Crystal & Space group & Case & Theory & Remark & Result & measured \\
\hline
PtNiCuAl$_{3}$ & #99 & $\mathrm{Ni_{Cu}}^{×}$ center, 24-atom cell & r2SCAN & - & largest host-atom relaxation distance 0.062 angstrom & - \\
TaNbW2S8 & - & sheet & PBEsol & - & work function Φ 5.95 eV & - \\
AuGa & - & (001) film, about 13 Å thick, with Sn for the outermost Ga & revPBE & - & calculated band gap 0.00 eV & - \\
CoFe & Cmmm & - & LDA & - & magnetic moment 2.07 μB/atom & CoFe (ordered CsCl type, Pm-3m): saturation moment per atom 2.5 μB (298 K, atomically ordered, approximate value) \\
FeB & Cmcm & (001) surface, 4.4 Å film & PET-OMat-S (machine-learned potential) & - & surface energy γ 3.09 J/m^2 & - \\
Sn$_{2}$Ge$_{2}$H & - & ultrathin sheet & LDA & - & lattice parameter along the a axis 4.259 angstrom; out-of-plane distance between the outermost atoms 14.61 angstrom & - \\
ordered LiTa$_{0.25}$Nb$_{0.75}$O$_{3}$ & #146 & - & MACE-MPA-0 (machine-learned potential) & - & volume 11.1 A^3/atom & - \\
TiTaNbAl$_{9}$ & #8 & - & PBEsol & - & average nearest-neighbor distance around Nb (CN = 12) 2.816 angstrom; average nearest-neighbor distance around Ta (CN = 12) 2.817 angstrom & - \\
L12 trinickel silicide & - & - & PBE & doubtful & density of states within about 0.2 eV of the Fermi energy 0.462 states/eV per atom & - \\
MnVO$_{4}$ (100) & #65 & 12.6 Å film & PBEsol & - & density of states within about 0.2 eV of the Fermi energy 0.481 states/eV per atom; spin polarization ratio near the Fermi energy -40.43 %; maximum spin magnetic moment on a single atom 2.212 μ_B & - \\
BaAl$_{4}$ & #139 & $\mathrm{V_{Al}}^{×}$ center (4-fold site), 25-atom cell & PBEsol & - & density of states within about 0.4 eV of the Fermi energy 0.333 states/eV per atom & - \\
ordered BiSbSe$_{0.5}$S$_{0.5}$Te$_{2}$ & - & ultrathin sheet & PBE & doubtful & ionization potential (IP) 5.78 eV & - \\